At the PBEsol level, TaNbFe2Co2Ga2 (space group P-4m2) shows a density of 10.61 g/cm³, a mean distance to the nearest neighbour of 2.536 Å, a mean distance from Nb to its 8 nearest neighbours of 2.539 Å and a mean distance from Ta to its 8 nearest neighbours of 2.537 Å. According to PBEsol+DMFT, cadmium replacing silver (Cd_Ag) in CoAg (space group P-3m1) (substituted fraction x = 1/18) has a largest lasting moment of a d shell in the paramagnet of 1.053 μB and a largest instantaneous moment of a d shell of 1.697 μB. According to r2SCAN, Fe4Co4SiGe3 (space group Pm) has a formation energy of -0.1 eV/atom. According to HSE12s, LaRu2Ge2 (space group I4/mmm) has a computed band gap of 0.0 eV. According to PET-OMat-S (machine-learned potential), the neutral selenium vacancy (Vac_Se) (site 6 of 7) in Mo2V2Se7Te (space group Cm) (relative to the pure elements, supercell of 24 atoms) (remark: doubtful: it includes the strain energy of another functional's geometry) has a formation energy of 1.9 eV. According to PBEsol+U, a (001)-oriented slab of MgY2Se3 (roughly 9 angstroms thick, using the ordered phase's crystallographic axes, outermost yttrium atoms replaced by lutetium) has a computed band gap of 0.0 eV. According to r2SCAN, the (010) surface of Mn2Fe5 (space group P-1) (10.6 Å thick layer) has a surface energy of 2.0 J/m2. At the r2SCAN level, V2RhC (space group P63/mmc) shows a lattice constant a of 2.853 Å and a lattice constant c of 12.89 Å. According to HSE06, MgV2P2O10 (space group C2/m) has a computed gap between filled and empty levels of 3.691 eV and a largest spin moment on one atom of 0.782 μB. According to rev-vdW-DF2, TiMo4 (space group R-3m) has a density of states within about 0.2 eV of the Fermi level of 0.559 states/eV per atom. According to PET-MAD-S 1.6 (machine-learned potential), the (11-20) surface of SrIrCuZn (space group R3m) (8.6 Å thick layer) has a surface energy of 1.2 J/m2. According to HSEsol, the (10-10) surface of SrIn5 (space group P6/mmm) (9.0 Å film) (remark: doubtful: it includes the strain energy of another functional's geometry) has a surface energy of 0.7 J/m2. According to r2SCAN, neutral interstitial boron (B_i) in Ga4BAs5 (space group I-4) (relative to the pure elements, supercell of 40 atoms) (remark: doubtful) has a formation energy of 3.3 eV. At the HSE06 level, the (100) surface of In4SnTe5 (space group I4/mmm) (8.8 Å thick layer) shows a work function of 4.5 eV. According to PBEsol, BaPdO3 (space group C2/m) (remark: without LO-TO splitting) has a highest zone-center phonon of 589 cm-1. According to r²SCAN+rVV10, a neutral Ag vacancy in NiAgIn4 (space group P4/mmm) (24-atom cell) has a density of states within about 0.4 eV of the Fermi level of 0.419 states/eV per atom.